Compound & Space group & Case & Method & Remark & Density of electronic states g(E) within roughly 0.4 eV on either side of the Fermi level [states/eV per atom] & Spin polarization near the Fermi level [%] & net magnetic moment of the simulation cell (spin only) [μB] & Maximum atom-resolved spin moment [μB] \\
\hline
Be$_2$CoMn & Fm-3m, #225 & neutral antisite Mn on the Be sublattice, 32-atom cell & DFT-PBEsol & doubtful & 0.533 & -35.62 & 20.45 & 2.633 \\